First-principles data

When a C atom (bonded to 3 H and B) of intact adsorbed BMe3 on pristine RuAl (110) facet (coverage 1.00 per nm²) is calculated with r²SCAN+rVV10, the internuclear distance of the carbon-hydrogen bond is 1.10 Å, the internuclear distance of the carbon-boron bond is 1.65 Å and the height relative to the topmost heavy atom of the surface before adsorption is 2.6 Å.
We ran ωB97M-V/SMD//B3LYP-D4 with 12 explicit outer waters on [Pb(H$_2$O)$_6$]²⁺ + C$_6$H$_4$N$_3$⁻ = [Pb(C$_6$H$_4$N$_3$)(H$_2$O)$_4$]⁺ + 2 H$_2$O (aqueous) (ligand, in any protonation state: benzotriazole) (remark: this method missed its lab check; the method's mean absolute error on like measurements is 1.8 log units; a structure keeps a stray imaginary mode) and found that its log10 of the association constant at 25 °C is 3.1 and its ΔG° of reaction at 25 °C is -18.0 kJ/mol.
When the insertion channel of the gas-phase SiCl$_2$ + SiH$_2$Cl$_2$ reaction leading to SiHCl$_2$SiHCl$_2$ is calculated with ωB97X-D3(BJ), the internuclear distance R(Si-H) of the ruptured bond in the reaction product is 3.21 Å, the Si–H Mayer bond order in the product (broken bond) is 0.00, the Si-Si distance (new bond in the product) is 2.32 Å, the Si-Si Mayer bond order (new bond in the product) is 0.90, the new Si–H bond length in the product is 1.48 Å and the Mayer bond order of the product's new silicon–hydrogen bond is 0.94.
We ran rev-vdW-DF2 on cyclo[C(CHCH$_2$)CHCHCHCH]_ads → cyclo[C(CHCH)CHCHCHCH]_ads + H_ads at the iridium (211) surface (remark: this method missed its lab check) and found that its forward barrier E$_a$,fwd, referenced to the adsorbed reactant is 0.68 eV.
When an O atom (bonded to 2 Ga and 1 Zn at 1.81 to 1.97 Å) in amorphous InGaZnO4 (cooled at 270 K/ps) (defect-free, quenched sample 4) is calculated with r²SCAN (remark: such values missed their lab check; a learned potential made the glass), the ¹⁷O quadrupolar coupling constant C_Q is 5.61 MHz and the η$_Q$ is 0.58.
We ran unimolecular rate theory on ωB97M-V//PBE0-D3(BJ) on gaseous cymene (10 Pa in 100 Pa of N2, cymene: p-cymene) (remark: this method missed its lab check on main-group rates; faster routes may be missing) and found that its log10(k$_{max}$ / s⁻¹) for total one-step unimolecular decomposition at 100 °C, with k$_{max}$ an upper bound is -25.9, its log10(k$_{max}$ / s⁻¹) for total one-step unimolecular decomposition at 200 °C, with k$_{max}$ an upper bound is -16.4, its log10(k$_{max}$ / s⁻¹) for total one-step unimolecular decomposition at 300 °C, with k$_{max}$ an upper bound is -10.2, its log10(k$_{max}$ / s⁻¹) for total one-step unimolecular decomposition at 400 °C, with k$_{max}$ an upper bound is -5.8 and its lower-limit temperature for total one-step unimolecular decomposition at 0.01 s⁻¹ is 520 °C.
We ran PBE0-D3(BJ)//ωB97X-D3(BJ) on the gas-phase ion-pair formation e⁻ + Hnacnac → CH3NC(CH3)CHCCH3⁺ (rearranged) + NHMe⁻ + e⁻ (parent molecule: N,N'-dimethyl-2,4-pentanediimine (enamine)) (remark: not checked against measurements) and found that its thermochemical reaction threshold ΔE(0 K) is 9.23 eV.
When the reaction [C4H10N]H* + Hf(NMe2)4 → [C4H10N]Hf(NMe2)3* + HNMe2 (Hf(NMe2)4 = tetrakis(dimethylamido)hafnium) at a full inhibitor layer of butylamine (bound by BuNH2 → C4H11N*; 1.7 per nm²) on a-Si$_3$N$_4$ surface bearing 4.3 NH$_2$ groups and 4.3 NH groups per nm² (1.16 nm² cell, gas at 10 Pa) is calculated with transition-state theory on ωB97M-V//r²SCAN+rVV10 (remark: not checked against measurements; an unconfirmed saddle; its edge-sharing tetrahedra may be unusually reactive; one patch of a glass that a learned potential made; other bonds change too; the slab has a lower form; with estimated vibrations), the base-10 logarithm of the unimolecular rate constant from the adsorbed state in s⁻¹ at 250 °C is 3.5.
When a free-standing (110) slab of monoclinic (P21/c) HfO$_2$ with 8 cation layers (at -1.5% biaxial strain, bare) is calculated with one-shot HSE06 on r²SCAN+rVV10 orbitals and geometries (remark: not checked against measurements; the k-mesh can miss a band edge), the bulk-referenced electron affinity (average of the two surfaces) is 1.12 eV.
We ran transition-state theory on r²SCAN+rVV10 (no better than guessing on published processes) on the initial uptake of bis(ethylcyclopentadienyl)ruthenium after the inhibitor 1,3-dimethylimidazol-2-ylidene (100 Pa; a layer with a one-molecule gap in each cell wherever it stays) on clean Ru(0001) vs. SiOCH modelled as methylated a-SiO$_2$ with 2.8 Si-CH$_3$/nm² and 1.4 OH/nm² (precursor at 10 Pa) (remark: this method missed its lab check on sticking probabilities; first steps on ideal surfaces, not a film's selectivity; one patch of a glass that a learned potential made; the slab may have a lower form; this approach missed its lab check on selectivity; uptake on Ru(0001) is rough; uptake on SiOCH may be too high) and found that its decadic logarithm of the uptake rate ratio r(Ru(0001))/r(SiOCH) at 250 °C is 15.3 and its decadic logarithm of the uptake rate ratio r(Ru(0001))/r(SiOCH) at 350 °C is 12.0.
When the bcc W(110)/4-atomic-layer hcp Ti(0001)/bcc W(110) sandwich (listed from the bottom up, matched at 15:14:15 surface cells, strained by up to 1.3%, close-packed rows parallel) is calculated with LAK + Landauer transport (remark: the same calculation in r2SCAN missed its lab check on sharp joins of pure metals; an idealized interface), the resistance-area product is 4.20 fΩ m², the mean reflection coefficient for electrons is 74.9 % and the G/A (Landauer) is 0.1784 ×10¹⁵ S/m².
When a carbon interstitial in cubic diamond (carbon) (in its lowest form at each charge) is calculated with HSE (remark: the spin is unsure), the (0/1-) thermodynamic transition level above the valence band edge is 4.20 eV, the pressure coefficient of ε(0/-1) − E$_V$ is 1 meV/GPa and the d[E$_C$ − ε(0/-1)]/dP is 4 meV/GPa.
We ran r²SCAN+rVV10 on the reaction H* + H* → H2(g) (recombinative desorption) at facing atoms of two dimer rows (Ge-H and Ge-H) on clean Si(001)-(2×1) apart from the reaction site (2.36 nm² cell) (remark: not checked against measurements; a bare dimer is flat rather than buckled in some state; a state with two lone dangling bonds may have a lower, spin-polarized form; includes a rearrangement after desorption) and found that its desorption energy of the gaseous product is -0.45 eV.
We ran GGA-PBEsol on 1 ML pseudomorphic Pd/W(110) (remark: the added element's arrangement is assumed) and found that its work function is 4.53 eV.
When gaseous OsF (name: osmium monofluoride) is calculated with CCSD(T)//ωB97X-D3(BJ) (remark: not checked against measurements; includes a large, rough spin-orbit shift), the vertical ionisation energy (VIE) is 8.91 eV, the adiabatic ionization energy is 8.90 eV, the electron affinity (vertical) is 1.53 eV and the adiabatic electron affinity (EA_a) is 1.79 eV.
We ran rev-vdW-DF2 on cubic NiP2 (Pa-3) and found that its d$_{min}$(Ni-P) is 2.279 Å and its shortest P-P interatomic distance is 2.198 Å.
We ran RPBE//r²SCAN+rVV10 on the reaction Al* + 3 F* + iPrOH(g) → Al vacancy + AlF2(OiPr)(g) + HF(g) at a top Al atom (originally bonded to 3 O and 3 F) on (0001) surface of fluorinated α-Al$_2$O$_3$, 15.3 F atoms/nm² (1.37 nm² cell) (remark: r2SCAN+rVV10 missed its lab check on which materials etch) and found that its ΔE$_{overall}$ per atom removed is 2.98 eV.
We ran r²SCAN on r²SCAN+rVV10 geometries on a surface Ru atom (bonded to H and 9 Ru, and to N of the adsorbate; 0.1 Å above the adsorbate-free surface's top heavy atom) beside the adsorbed product of the step NH3 → NH2* + H* (NH3 dissociates at a bond to H) on Ru(0001) (clean surface) (coverage 0.99 per nm²) (remark: the product may have lower forms) and found that its Q$_{Bader}$ of Ru (ground state) is 0.21 e and its final-state Bader charge of Ru, including the core-hole charge is -0.09 e.
We ran ωB97X-D3(BJ) on gaseous MoO (name: molybdenum monoxide) and found that its net atomic charge of molybdenum in the Hirshfeld scheme is 0.39 e, its net atomic charge of oxygen in the Hirshfeld scheme is -0.39 e, its Mo Hirshfeld spin population is 3.92 and its O Hirshfeld spin population is 0.07.
When rhombohedral Y$_2$Rh$_3$Ge (R$\bar{3}$m) (r2SCAN structure) is calculated with LAK, the ballistic-limit conductance per cross-sectional area, current crossing the (0001) plane is 0.745 ×10¹⁵ S/m², the ballistic-limit conductance per cross-sectional area, current crossing the (10$\bar{1}$0) plane is 0.439 ×10¹⁵ S/m², the ballistic-limit conductance per cross-sectional area, current crossing the (11$\bar{2}$0) plane is 0.425 ×10¹⁵ S/m² and the ballistic-limit conductance per cross-sectional area, current crossing the (10$\bar{1}$1) plane is 0.495 ×10¹⁵ S/m².
When an O atom (bonded to 3 Zn at 1.91 to 2.07 Å and 1 Ga at 1.94 Å; 2.8 Å into the amorphous InGaZn4O7 from the interface) in a stack of non-crystalline HfO$_2$ layer over a non-crystalline InGaZn$_4$O$_7$ underlayer is calculated with HSE (remark: one small model of the interface), the net charge on O from ground-state IAO population analysis is -1.21 e.
When 3-atom W cluster on clean W$_2$N(001) in the tetragonal β-Mo$_2$N structure type (lowest form found, unreacted with the surface) is calculated with RPBE (remark: the same calculation in r2SCAN+rVV10 missed its lab check; rests on an intact structure that is metastable against reacting with the surface; the surface is metastable, as it has a lower form), the energy released per atom when isolated adatoms aggregate into the cluster (positive if exothermic) is 0.58 eV, the binding energy of one atom to the rest of the adsorbed cluster, relative to an isolated adatom (positive if bound) is 1.37 eV, the energy per atom relative to the bulk metal is 1.92 eV and the cluster binding energy per atom with respect to atoms in vacuum (> 0 if bound) is 5.74 eV.
When the net process consuming one MoCl$_5$(g) and 5/2 Al(CH$_3$)$_3$(g) and releasing 5/2 Al(CH$_3$)$_2$Cl(g) and 5/2 CH$_3$Cl(g) per atom of solid Mo deposited is calculated with ωB97M(2) with measured sublimation enthalpies (remark: the same calculation in ωB97M-V missed its lab check), the enthalpy change of the reaction at 298 K is -2.91 eV.
When cyclo[CH2CHCHCHCHCH] adsorbed on Rh(111) precovered with 7.9 CO per nm² (1.01 nm² cell) is calculated with r²SCAN+rVV10//rev-vdW-DF2 (remark: the same calculation in rev-vdW-DF2 missed its lab check on clean surfaces; the slab's lower magnetic state isn't used), the formation energy w.r.t. CH$_4$(g) + H$_2$(g) is 5.15 eV and the ΔΔE_ads vs. clean surface (positive = weaker binding) is 0.66 eV.